Calculated properties

With DFT-r2SCAN, we obtain for wurtzite AlN with 16.7% Zn and 16.7% Zr on the cation sublattice ((0001)-oriented film at +1% biaxial strain, single Al₃₂Zn₈Zr₈N₄₈ special quasirandom structure) (remark: the same calculation in HSE06 missed its lab check) a calculated bandgap (counting any defect levels) of 2.17 eV.
Calculations on wurtzite AlN with Zn on 12.5% of the cation sites and Ge on 12.5% of the cation sites (stress-free, one quasi-random Al36Zn6Ge6N48 cell) with HSE06 on r2SCAN+rVV10 geometries (remark: this method missed its lab check) yield a calculated bandgap (counting any defect levels) of 3.42 eV.
Calculations on tetragonal (P42/nmc) ZrO2 with Al on 12.5% of the cation sites and compensating vacancies on 3.12% of the O sites, with the dopants filling adjacent cation planes in turn, normal to the polar phase's c axis (stress-free, Zr28Al4O62 cell) with DFT (LDA) (remark: not checked against measurements) yield a calculated bandgap (counting any defect levels) of 3.90 eV.
Calculations on polar orthorhombic HfO₂ with Ti substituting for 12.5% of the cations ((111) film, in-plane biaxial strain 0%, a single quasi-random Hf₂₈Ti₄O₆₄ configuration, best (lowest) unconstrained path found for reversing P in 32 f.u.) with HSE06 on r2SCAN+rVV10 geometries (remark: the saddle is unconfirmed) yield a calculated bandgap (at the transition state) of 5.08 eV.
Calculations on layered hexagonal (held flat) AlN with Li on 12.5% of the cation sites and Ta on 12.5% of the cation sites (stress-free, one quasi-random Al36Li6Ta6N48 cell) with HSE06 on r2SCAN+rVV10 geometries (remark: this method missed its lab check) yield a calculated bandgap (counting any defect levels) of 0.89 eV.
With DFT-r2SCAN, we obtain for the polar Pca2₁ phase of Hf₀.₅Zr₀.₅O₂ doped with C on 1.56% of anion sites and compensated by vacancies on 1.56% of O sites (zero stress, one Hf₁₆Zr₁₆CO₆₂ special quasirandom structure (SQS)) (remark: not checked against measurements) a calculated bandgap (counting any defect levels) of 2.94 eV.
With rev-vdW-DF2, we obtain for an antiparallel bilayer of MgCl2 on PtS2 in AbC AcB stacking (sites lettered from the bottom, anions in capitals, strained to a common lattice) (remark: not checked against measurements) a calculated bandgap of 1.72 eV.
With HSE06 on r2SCAN+rVV10 geometries, we obtain for wurtzite AlN with 25% Mg and 8.33% W on the cation sublattice (zero stress, one Al₃₂Mg₁₂W₄N₄₈ special quasirandom structure (SQS)) (remark: this method missed its lab check) a calculated bandgap (counting any defect levels) of 1.40 eV.
With r2SCAN+rVV10, we obtain for calcium-doped tetragonal ZrO₂ (space group P42/nmc) with Ca on 6.25% of its cation sites and compensating vacancies on 3.12% of its O sites (epitaxial constraint: polar phase (001), biaxial strain 0%, orientation of lowest energy for this phase, 1 SQS, Zr₃₀Ca₂O₆₂) (remark: not checked against measurements; the tetragonal cell is distorted, and is tetragonal only on average) a calculated bandgap (counting any defect levels) of 4.39 eV.
Calculations on h-BN-like BeO with 4.17% Zn substitution on the cation sublattice, layers constrained to be planar (zero stress, one Be₄₆Zn₂O₄₈ special quasirandom structure (SQS)) with HSE06 on r2SCAN+rVV10 geometries (remark: this method missed its lab check) yield a calculated bandgap (counting any defect levels) of 7.39 eV.
With DFT-r2SCAN, we obtain for ZrO₂ (polar orthorhombic Pca2₁) doped with Er on 6.25% of the cation sublattice and charge-balanced by vacancies on 1.56% of O sites (epitaxial constraint: polar phase (111), biaxial strain +2%, orientation of lowest energy for this phase, 1 SQS, Zr₃₀Er₂O₆₃) (remark: not checked against measurements; 4f levels left out) a calculated bandgap (counting any defect levels) of 3.87 eV.
Calculations on wurtzite AlN with 4.17% In and 4.17% Y on the cation sublattice (stress-free, single Al₄₄In₂Y₂N₄₈ special quasirandom structure, lowest-barrier path found without constraints for polarization reversal in 48 formula units) with HSE06 on r2SCAN+rVV10 geometries yield a calculated bandgap (at the transition state) of 4.37 eV.